monoclinic N1 O5 Sc5 [C2/m] / r2SCAN / interband ε2 (0.5 eV): 4.3 / interband ε2 (0.75 eV): 1.3 / interband ε2 (1 eV): 3.3 / interband ε2 (1.25 eV): 6.2 / interband ε2 (1.5 eV): 3.8 / interband ε2 (2 eV): 1.9
ScAgGa [C2/m] / r2SCAN / mean Bader basin volume (Sc): 12.2 Å³ / mean Bader basin volume (Ag): 23.2 Å³ / mean Bader basin volume (Ga): 20.4 Å³
trigonal F6 Ni1 Si1 [P-31c] / r2SCAN+U / field gradient Vzz (Ni): 0.27 ×10²¹ V/m² / field gradient's asymmetry (Ni): 0.00 / quadrupole coupling size (Ni): 1.04 MHz / highest NQR line (Ni): 0.520 MHz / field gradient Vzz (Si): -0.165 ×10²¹ V/m² / field gradient's asymmetry (Si): 0.00
rhombohedral Ga2 Sr2 Zn15 [R-3m] / r2SCAN / colour CIELAB (L*): 88 / colour CIELAB (a*): 0.00 / colour CIELAB (b*): -2 / colour CIELAB (C*): 2
tetragonal Ni1 Ru4 Y5 [P4/mmm] / r2SCAN / reflectance (450 nm): 38 % / reflectance (550 nm): 43 % / reflectance (633 nm): 52 % / reflectance (650 nm): 54 %
triclinic C₇H₁₃FeNO₉ [P-1] / r2SCAN+U+rVV10 / elastic constant (C11): 27.9 GPa / elastic constant (C12): 17.3 GPa / elastic constant (C13): 22.1 GPa / elastic constant (C22): 65.5 GPa / elastic constant (C23): 27.4 GPa / elastic constant (C33): 47.2 GPa
monoclinic As1 Cd1 Cl1 [P2₁/m] / r2SCAN+rVV10 / hole density of states mass: 1.2 m_e / effective density of valence states at 300 K: 3.3e+19 per cm³ / distance to the next valence band: 1.83 eV
rhombohedral Mg1 Se1 Y2 [R-3m] / r2SCAN+rVV10 / formation energy: -0.99 eV per atom